RP-type layered perovskite Ca2TiO4, (001) film at 0% biaxial strain, space group Pbca, the ideal Ruddlesden-Popper cell's axes a ≤ b, single domain at 0 K and fixed strain by DFT (PBEsol) (remark: the same calculation in r2SCAN+rVV10 missed its lab check) => lowest principal value of the static dielectric constant κ 18.6, median eigenvalue of the static permittivity tensor ε_s 78.1, largest principal component of the total (electronic + ionic) static dielectric tensor 93.1
gas-phase oxidative addition of H2 to Pt(CH3)2(CO) to form PtH2(CH3)2(CO) by ωB97M-V//ωB97X-D3(BJ) => triplet-path quantum tunneling correction factor (Eckart method, highest TS, T = 100 °C) 1.4, triplet-path quantum tunneling correction factor (Eckart method, highest TS, T = 200 °C) 1.3, triplet-path quantum tunneling correction factor (Eckart method, highest TS, T = 300 °C) 1.2, triplet-path quantum tunneling correction factor (Eckart method, highest TS, T = 400 °C) 1.1
AlBr2I* → AlBr2* + I* on Al/Sc-terminated Al3Sc(111) by harmonic transition-state theory on RPBE//rev-vdW-DF2 (remark: the saddle has no imaginary mode on a rigid slab) => log10(k_f/s⁻¹) at 200 °C 11.0, log10(k_f/s⁻¹) at 300 °C 11.3, log10(k_f/s⁻¹) at 400 °C 11.4, log10 of the reverse rate constant in s⁻¹ at 300 °C, per site at unit coverages 9.5, log10 of the reactive uptake coefficient per gas-surface collision at T = 300 °C 0.0
amorphous hydrogenated silicon carbide (a-SiC:H) containing 42 at.% hydrogen (Si40C44H60 model), one N2 molecule, at one cell's lowest site, centred 2.08 Å from the nearest atom of the undisturbed glass, closest contact N to H 2.01 Å by r2SCAN+rVV10 (remark: not checked against measurements; the glass is a bond-switching model) => incorporation energy E_inc (free-gas reference, negative means bound) 0.31 eV, vibrational zero-point contribution to the solution energy E_sol 0.05 eV
corundum (aluminum oxide), Ge replacing Al, charge 0, spin 1/2, about C3 symmetry, nucleus: Al with 6 O at 1.84 to 1.99 Å, 3.46 Å from the atom with the most spin, mean of 3 alike by DD-PBE0 on HSE06 geometries (remark: this charge is never the stable one; the isotropic part lacks core polarization) => a_iso(²⁷Al) 2.73 MHz, ²⁷Al dipolar hyperfine coupling b (A_∥ = a_iso + 2b) 0.73 MHz
pristine bixbyite In2O3(111) surface, 1.78 nm² cell by HSE06//r2SCAN+rVV10 => valence band edge of the slab, referenced to the vacuum level -7.18 eV, CBM of the slab vs. vacuum -4.80 eV
Y2O3 (amorphous), one H2O molecule, at one cell's lowest site, centred 2.17 Å from the nearest atom of the undisturbed glass, closest contact H to O 1.32 Å by r2SCAN on r2SCAN+rVV10 geometries (remark: not checked against measurements; a learned potential made the glass; for the intact gas, which may also react with the glass) => incorporation energy E_inc (free-gas reference, negative means bound) 0.58 eV
Al at the coincidence interface of Rh(111) with Ti-terminated TiN(111), one solute atom per 1.00 nm², matched at 16:13 surface cells, rotated by 13.9°, TiN strained by -0.4% and -0.4% by DFT (r2SCAN) (remark: not checked against measurements; an idealized interface, with no sites tried inside the TiN) => impurity segregation energy from substitutional solution in bulk rhodium, energetically most favourable site (negative if bound) 0.02 eV
gas-phase reaction SiH3Ph → SiH2 + C6H6 by r2SCAN-D4//PBE0-D3(BJ) (remark: not checked against measurements) => ΔH‡_298K for a single step 254.2 kJ mol⁻¹
clean (0001) facet of Co, tetrakis(dimethylamido)hafnium adsorbed on a full inhibitor layer of ethanol (bound by EtOH → C2H5O* + ½ H2; 5.4 per nm²), 1.47 nm² cell, gas at 10 Pa by transition-state theory on r2SCAN+rVV10 (remark: not checked against measurements; with estimated vibrations) => common logarithm of the fraction of sites occupied by the intact molecule at equilibrium at 250 °C, disregarding reactions -9.6
a-In–Ga–Zn–O with cation ratio In:Ga:Zn = 5:1:3, In atom (neighbours O at 2.17, 2.19, 2.23, 2.25 and 2.35 Å; H at 1.82 Å; nearest metal Zn at 3.08 Å; 1.82 Å from the defect) at an O vacancy holding two H (charge 0; as two H on metals; the missing O was bonded to 2 In and 1 Zn; nearest metals In at 2.1 Å, In at 2.1 Å, Zn at 2.2 Å, In at 3.2 Å and Zn at 3.2 Å) by r2SCAN ΔSCF (remark: not checked against measurements; a learned potential made the glass) => In 3d core-level shift (CLS) from the mean In binding energy in the pristine film 0.06 eV
a-Si3N4 with 4.3 NH2/nm² and 4.3 NH/nm², tricarbonyl(cycloheptatriene)molybdenum adsorbed on a full inhibitor layer of acetylacetone (enol) (bound by Hacac + NH2* → C5H7O2* + NH3; 3.4 per nm²), less one molecule per cell,, 1.16 nm² cell by optB88-vdW//r2SCAN+rVV10 (remark: not checked against measurements; one patch of a glass that a learned potential made; the slab has a lower form) => molecular E_ads, negative for exothermic adsorption -1.06 eV
hfac* + NH3* → Hhfac* + NH2* on Rh(211), Hhfac: hexafluoroacetylacetone (enol), hfac: hexafluoroacetylacetonate by harmonic transition-state theory on optB88-vdW//rev-vdW-DF2 (remark: the same calculation in rev-vdW-DF2 missed its lab check on barriers) => log10 of the reverse rate constant in s⁻¹ at 300 °C, per site at unit coverages 3.9
the reaction NH3* → NH2* + H* on Ru(0001) precovered with 9.8 CH per nm², 1.02 nm² cell by r2SCAN+rVV10//rev-vdW-DF2 (remark: the same calculation in rev-vdW-DF2 missed its lab check on clean surfaces' barriers; the barrier may be too high, as the path starts above the reactants' lowest state; any barrier to entering the layer is left out) => apparent activation energy relative to the gas-phase reactant 0.10 eV
Y_Zr–V_O complex at the 180° (100) domain wall in orthorhombic Pca2_1 ZrO2, with the tetragonal pattern reversed and the polar layers in register, charge +1, defect at (0, 0, 0) and (-0.25, -0.25, 0.25) of the non-polar parent's cell, 3-fold O site, one defect per 51 Å² of wall by PBEsol on r2SCAN+rVV10 geometries (remark: not checked against measurements; uncorrected for its images' field, which can attract the wall) => absolute energy difference between the two domains 0.005 eV
a-Si2N2O with NH2, OH and NH surface densities of 1.7, 3.4 and 3.4 nm⁻², reaction O-H* + BCl3 → O-BCl2* + HCl, 1.18 nm² cell, gas at 10 Pa by transition-state theory on HSE06-D3(BJ)//r2SCAN+rVV10 (remark: not checked against measurements; its edge-sharing tetrahedra may be unusually reactive; one patch of a glass that a learned potential made; the adsorbed by-product has given its proton to another atom; the slab has a lower form) => Arrhenius activation energy for desorption of the gaseous product at 250 °C 0.58 eV, log10 of the rate coefficient for desorption of the gaseous product in s⁻¹ at 250 °C 10.4
silver telluride (AgTe3) (Im-3m, no. 229), r2SCAN structure by HSE06 + Boltzmann transport with a constant relaxation time (remark: the same calculation in r2SCAN missed its lab check on Hall coefficients for a constant mean free path; without dispersion, so weakly bound layers or chains may lie too far apart; the lattice has imaginary phonons at 295 K in one or more functionals) => low-field Hall coefficient R_0 at T = 295 K -1.34 ×10⁻¹⁰ m³/C
tetragonal P42/nmc phase of ZrO2 with Mo substituting on 12.5% of the cation sublattice, charge-balanced by vacancies on 6.25% of the cation sites, stress-free, one quasi-random Zr26Mo4O64 cell by hybrid DFT (HSE06) (remark: the same calculation in r2SCAN+rVV10 missed its lab check; the tetragonal cell is distorted, and is tetragonal only on average) => mean strain-clamped static permittivity, electronic plus ionic 32.1, lowest principal low-frequency permittivity at constant strain, electronic plus ionic 25.8, intermediate principal static dielectric constant at constant strain 32.9, largest principal static dielectric constant at fixed strain 37.7
Ga-doped Al(111) (one substitutional dopant, site 2.4 Å below the surface) by rev-vdW-DF2 (remark: this method missed its lab check on pure metals) => substitution energy of Ga for Al (Ga referenced to gas-phase GaH3 minus 3/2 H2, Al to solid Al) -1.42 eV, segregation energy E_seg with respect to the same type of site at a depth of 4.7 Å (negative if this site is favoured) -0.03 eV
the gas-phase dissociative ionization e⁻ + Si(vinyl)Cl2 → Si(vinyl)Cl⁺ + Cl + 2 e⁻ by ωB97M-V//ωB97X-D3(BJ) (remark: not checked against measurements) => thermochemical threshold at 0 K 11.66 eV
interstitial O at the asymmetric 48.9° grain boundary (1 -4 0)/(-10 -2 7) (Σ51) in bcc Mo, site ranked 2 of 121 from the most stable by a learned potential, 0.81 solute atoms per nm² by DFT (r2SCAN) (remark: not checked against measurements) => segregation energy vs. lowest-energy bulk site in Mo (E_seg < 0: bound) -2.71 eV
gaseous TaHCl4⁻, doublet, anion of: tetrachlorohydridotantalum by ωB97X-D3(BJ) => zero-point vibrational energy 0.299 eV, minimum harmonic frequency ω_min 59 cm-1, harmonic wavenumber of the highest-frequency mode 1902 cm-1
RhF6 + Si2H6 → RhHF5 + SiH3SiH2F (gas-phase ligand exchange) by ωB97M-V//ωB97X-D3(BJ) (remark: not checked against measurements; a species has a lower, rearranged form) => ΔH_rxn at 298 K -190.3 kJ mol⁻¹, Gibbs free energy of reaction at 100 °C and 1 bar -211.6 kJ mol⁻¹, Gibbs free energy of reaction at 200 °C and 1 bar -216.8 kJ mol⁻¹, Gibbs free energy of reaction at 300 °C and 1 bar -221.9 kJ mol⁻¹, Gibbs free energy of reaction at 400 °C and 1 bar -226.8 kJ mol⁻¹
ligand-transfer intermediate in the gas-phase reaction AlH(CH3)2 + AlI3 → AlH(CH3)I + Al(CH3)I2, singlet, with both the old and the new bonds by PBE0-D3(BJ)//ωB97X-D3(BJ) (remark: not checked against measurements) => ΔH(298 K) relative to separated reactants -109.5 kJ mol⁻¹
underdense amorphous InGaZnO4 of density 5.53 g/cm³, Ga atom (bonded to 4 O at 1.85 to 1.91 Å), defect-free, quenched sample 1 by HSE06 on r2SCAN geometries (remark: such values missed their lab check; a learned potential made the glass) => quadrupole interaction constant C_Q of the ⁷¹Ga nucleus 14.5 MHz
splitting of Al(CH2CHCH2)(C2H5)2* into Al(CH2CHCH2)(C2H5)* + C2H5* on the mixed aluminum/cobalt-terminated CoAl(110) surface by optB88-vdW//rev-vdW-DF2 (remark: the same calculation in rev-vdW-DF2 missed its lab check; close to its periodic image, so may depend on the cell's size; the barrier may be far too high, as the path may not begin at the reactant's lowest pose; the path may not begin at the reactant's pose) => apparent activation energy relative to the gas-phase reactant -2.29 eV
aluminum nitride (AlN), Au replacing Al, in the growth that favours it most, with chemical potentials relative to the elements of 0 eV for Au and -2.23 eV for Al by r2SCAN with HSE06 band edges (remark: an unsure finite-size correction; not checked against measurements) => defect formation energy at the valence band maximum (q = -3) 17.89 eV, defect formation energy at the valence band maximum (q = -4) 23.66 eV
amorphous In-Ga-Zn oxide (In:Ga:Zn = 2:1:2), Zn atom (bonded to 4 O; 2.72 Å from the defect) at interstitial H (charge -1; as a hydroxyl; nearest metals Zn at 2.4 Å, In at 2.5 Å, Zn at 2.7 Å, Zn at 2.7 Å and In at 2.9 Å) by HSE06 on r2SCAN geometries (remark: such values missed their lab check; a learned potential made the glass; metals trap two of the electrons, and in HSE06 such forms are almost never as stable as charge +1; includes a lasting rearrangement of the glass) => ⁶⁷Zn quadrupolar coupling constant C_Q 13.8 MHz
amorphous In-Ga-Zn oxide (In:Ga:Zn = 2:3:1), Ga atom (bonded to 5 O; 3.90 Å from the defect) at an O vacancy (charge +2; the missing O was bonded to 1 In and 2 Ga; nearest metals In at 2.2 Å, Ga at 2.2 Å, Ga at 2.3 Å, In at 3.4 Å and Zn at 3.4 Å) by DFT (r2SCAN) (remark: not checked against measurements; a learned potential made the glass; without the cell's charged background, about 0.2 eV higher per unit of positive charge; with the core hole its sign may differ) => initial-state Ga 1s core-level shift (CLS) from the mean Ga binding energy in the defect-free film 0.62 eV, ΔE_B(Ga 1s, initial state) with respect to the same site in the defect-free cell 0.25 eV
N(Si)2 dangling-bond defect near the interfaces of Si3N4 with the polar faces of GaN, 1.8 Å into the amorphous Si3N4 from interface 2, the N face, (000-1), of GaN against Si3N4, total charge 0, reaction: among the atoms of N• + H2, a step that breaks N-H and N-H and forms N-H by hybrid DFT (HSE06) (remark: one path at one site in one model; an end point may not be fully relaxed; the products have a lower arrangement; not checked against measurements) => final-state energy relative to the isolated neutral dangling bond and gas-phase H2 -0.01 eV
Ce replacing a host Hf atom at the head-to-tail 90° domain wall lying in the (011) plane of orthorhombic HfO2 (Pca2_1, No. 29), a twin that exchanges b and c, by the operation (a,c,b), charge 0, defect at (0, 0, 0) of the non-polar parent's cell, one defect per 74 Å² of wall by PBEsol on r2SCAN+rVV10 geometries (remark: not checked against measurements; the wall slides freely from some places) => defect binding energy at the domain wall, where positive values favor binding 0.093 eV
Ti-adsorbed fcc Cu(110), 1 Ti atom per simulation cell, 108 Å² surface cell by DFT (r2SCAN) (remark: not checked against measurements; a lower electronic state was found but not used) => fraction of reflected electrons with conserved in-plane wavevector 0.53, fraction of electrons undergoing interband reflection 0.00